Calculated properties

Sn at the Σ5 (310)[001] symmetric tilt grain boundary of Rh (fcc) (GB solute coverage = 1.09 atoms nm⁻²) was studied in r²SCAN (remark: this method missed its lab check), where its E_seg at the most stable site (reference: most stable site in bulk Rh, negative = bound) equals -0.52 eV.